Q: What does rev-vdW-DF2 give for orthorhombic InBN2 in No. 38?
A: The mass density is 5.317 g cm⁻³, the mean distance to the closest neighbouring atom is 1.651 Å, the cell length a is 5.752 Å, the lattice constant b is 2.816 Å, the c-axis lattice parameter is 17.78 Å and the average distance from the In site to its 3 nearest neighbors is 2.140 Å.